Computed values

Crystal	Functional	Remark	Thermodynamic threshold (T = 0 K) [eV]
the gas-phase ion-pair formation e⁻ + NbF5(AsH3) → NbF5⁻ + AsH3⁺ + e⁻	PBE0-D3(BJ)//ωB97X-D3(BJ)	not checked against measurements	8.26
gas-phase dissociative electron attachment e⁻ + Ru(allyl)I(CO) → Ru(allyl)(CO)⁻ + I	B2GP-PLYP-D3(BJ)//ωB97X-D3(BJ)	not checked against measurements; a ground state's spin is unsure	1.71
gas-phase dissociative ionization e⁻ + BMe(OH2) → BMe + H2O⁺ + 2 e⁻	r²SCAN-D4//ωB97X-D3(BJ)	not checked against measurements	12.56
dissociative ionization of gas-phase IrF4 by electron impact to give IrF3⁺ + F + 2e⁻	B2GP-PLYP-D3(BJ)//ωB97X-D3(BJ)	not checked against measurements; includes a large, rough spin-orbit shift; a ground state's spin is unsure	14.54
the gas-phase ion-pair formation e⁻ + Hf(MeCp)(NMe2)2 → Hf(NMe2)2⁺ + MeCp⁻ + e⁻	r²SCAN-D4//ωB97X-D3(BJ)	not checked against measurements	8.24
dissociative ionization of gaseous YBr2(NH2) to YBr2⁺ + NH2 + 2e⁻ by electron impact	CCSD(T)//ωB97X-D3(BJ)	not checked against measurements	10.99
gas-phase dissociative electron attachment e⁻ + GaMeBr → GaBr⁻ + CH3	CCSD(T)//ωB97X-D3(BJ)	not checked against measurements	0.52
gas-phase dissociative electron attachment e⁻ + Mn(MeCp)(CO)2 → Mn(CO)2⁻ + MeCp	ωB97M-V//ωB97X-D3(BJ)	not checked against measurements; a ground state's spin is unsure; spin-contaminated	3.00
dissociative ionization of gaseous MoCl5(NCO) to MoCl5⁺ + NCO + 2e⁻ by electron impact	r²SCAN-D4//ωB97X-D3(BJ)	not checked against measurements	10.84
gas-phase dissociative electron attachment e⁻ + GeH2(OMe)2 → GeH(OMe)2⁻ + H	B2GP-PLYP-D3(BJ)//ωB97X-D3(BJ)	not checked against measurements	1.41
the gas-phase ion-pair formation e⁻ + HfH(NMe2)2 → HfH(NMe2)⁺ + NMe2⁻ + e⁻	r²SCAN-D4//ωB97X-D3(BJ)	not checked against measurements	9.80
the gas-phase dissociative electron attachment e⁻ + SnHMe3 → SnMe3⁻ + H	ωB97M-V//ωB97X-D3(BJ)	not checked against measurements	1.69